(101) surface of α-cristobalite SiO2 with 4.9 Q³ silanols/nm², band of the bend of OH bonded to Hf and Si (one mode per cell) at the reacting site after the step In-O-H* + HfCl4 → In-O-HfCl3* + HCl (earlier: InMe3 binds at O-H and loses Me as CH4, then H2O replaces the grafted group's Me with OH, releasing CH4 (twice)), cell covering 1.6 square nanometres by rev-vdW-DF2 (remark: such values missed their lab check in r2SCAN+rVV10; the product may have lower forms) -> band position (harmonic approximation) 1207 cm⁻¹